{"compound": "Ba4Hf3O10 (Ruddlesden-Popper)", "system": "(001) layer biaxially strained by 0%, I4/mmm space group", "method": "LDA", "remark": "not checked against measurements; its symmetry isn't settled", "strain energy relative to the stress-free cell [meV per formula unit]": 0.0, "mean in-plane stress (positive if tensile) [GPa]": 0.0}
{"compound": "a-InGaZnO (In:Ga:Zn = 1:4:1)", "system": "In atom (bonded to 7 O at 2.07 to 2.50 Å), quenched, defect-free, sample ID 5", "method": "r²SCAN", "remark": "such values missed their lab check, which had only other elements; a learned potential made the glass", "quadrupole coupling C_Q of ¹¹⁵In [MHz]": 184, "field-gradient asymmetry η": 0.80}
{"compound": "P on Si's site near the interface of SiO2 on Si(001) (model 3)", "system": "at a depth of 7.7 Å in the Si from interface 1", "method": "HISS", "remark": "one site in one model; the same calculation in HSE06 missed its lab check", "transition level above valence band of Si (+1/0) [eV]": 1.39}
{"compound": "clean (110) surface of Ta", "system": "reaction OMe* + H* → MeOH (ligand's removal by adsorbed hydrogen; following MeOH → OMe* + H*), 1.23 nm² surface cell", "method": "rev-vdW-DF2//r²SCAN+rVV10", "remark": "not checked against measurements", "reaction energy (to the separated products) [eV]": 3.27, "reaction energy (to the adsorbed products, before desorption) [eV]": 2.38, "desorption energy of the gaseous product [eV]": 0.90}
{"compound": "Si(100)-(2×1)-H phase with all dimers doubly occupied as H–Si–Si–H", "system": "band of the rock of CH3 bonded to C (mixed with the bend of CH bonded to two C and Hf; the higher in wavenumber of 2 such; 2 modes per cell) at the reacting site after the step Si-H* + Hf(MeCp)2Me(OMe) → Si-Hf(MeCp)2(OMe)* + CH4, cell area 1.2 nm²", "method": "r²SCAN+rVV10", "remark": "the product may have lower forms", "harmonic wavenumber (intensity-weighted mean) [cm-1]": 1043, "harmonic wavenumber with D in place of H [cm-1]": 862}
{"compound": "F-covered AlN(0001) (3 F per 4 topmost Al)", "system": "surface Al atom (bonded to F and 3 N; 1.7 Å below the adsorbate-free surface's top heavy atom) beside reacted SiH2Cl2 (split into ClH2Si (on Al and F) and Cl (on Al)), surface coverage 1.00 nm⁻²", "method": "r²SCAN+rVV10", "remark": "the slab has an unscreened polarization field; other products may be lower", "bond length Al-F [Å]": 1.65, "shortest bond length Al-N [Å]": 1.91, "longest bond length Al-N [Å]": 1.93}
{"compound": "H at an interstitial site in amorphous In-Ti oxide (In:Ti = 5:1 at. ratio)", "system": "site mean", "method": "HSE06 (relaxed in HSE06) + transition-state theory with r²SCAN prefactors", "remark": "a learned potential made the glass; not checked against measurements; in r2SCAN it would probably ionise first at some sites", "log10 of the lowest-barrier hop's rate per second (charge -1, H moves among the metals, at 100 °C)": 3.7, "log10 of the lowest-barrier hop's rate per second (charge -1, H moves among the metals, at 250 °C)": 6.4, "log10 of the lowest-barrier hop's rate per second (charge -1, H moves among the metals, at 400 °C)": 7.9}
{"compound": "clean m-HfO2(-111)", "system": "surface O atom (bonded to 3 Hf, and to Zr of the adsorbate; 0.9 Å below the adsorbate-free surface's top heavy atom) beside the adsorbed product of the step ZrCl4 → ZrCl3* + Cl*, surface coverage 0.76 nm⁻²", "method": "HSE06 ΔSCF on r²SCAN+rVV10 geometries", "remark": "its lab check passed, but had no case like this; the product may have lower forms", "core-level O 1s binding energy (from the vacuum level of the adsorbate-free surface, calibrated to one measured line) [eV]": 535.81, "core-level O 1s binding-energy shift (relative to the substrate's own line) [eV]": 0.33}
{"compound": "anatase titania", "system": "Ru_i migration, path: the lowest for long-range travel, charge +4", "method": "r²SCAN", "remark": "a rival form or path lies close; the supercell may bias an open shell's anisotropy; not checked against measurements", "lowest principal value of the saddle's elastic dipole less the ground state's orientation average (positive if it expands the crystal) [eV]": -10.5, "middle principal value of the saddle's elastic dipole less the ground state's orientation average (positive if it expands the crystal) [eV]": -3.6, "highest principal value of the saddle's elastic dipole less the ground state's orientation average (positive if it expands the crystal) [eV]": 3.0}
{"compound": "diamond(111) with one H on each top C atom", "system": "etch step (*C)3CH + H2O(g) → (*C)2CH(OH) + *CH (H2O breaking the C-C back bond), 0.88 nm² surface cell", "method": "r²SCAN+rVV10", "remark": "this method missed its lab check on barriers", "activation barrier (from the adsorbed state) [eV]": 6.37, "transition-state energy (relative to the separated reactants) [eV]": 6.24, "reverse barrier [eV]": 0.86, "overall barrier (largest rise from any state to a later one) [eV]": 6.37}
{"compound": "clean (111) surface of iridium", "system": "C atom (bonded to O and 2 C; one of 3 alike) of intact adsorbed Ir(acac)3, surface coverage 0.63 nm⁻²", "method": "r²SCAN ΔSCF on r²SCAN+rVV10 geometries", "remark": "its lab check passed, but had no case like this; a charge-transfer final state, so the main line may lie higher", "core-level C 1s binding energy (from the Fermi level, calibrated to one measured line) [eV]": 286.12}
{"compound": "gaseous W(CO)5(py)", "system": "name: pentacarbonyl(pyridine)tungsten", "method": "binary-encounter-Bethe (BEB) theory on G0W0 levels//ωB97X-D3(BJ)", "remark": "not checked against measurements", "total electron-impact ionization cross section at 8 eV [Å²]": 0.474, "total electron-impact ionization cross section at 10 eV [Å²]": 1.86, "total electron-impact ionization cross section at 12 eV [Å²]": 3.29, "total electron-impact ionization cross section at 15 eV [Å²]": 5.89, "total electron-impact ionization cross section at 20 eV [Å²]": 12.7, "total electron-impact ionization cross section at 30 eV [Å²]": 23.3}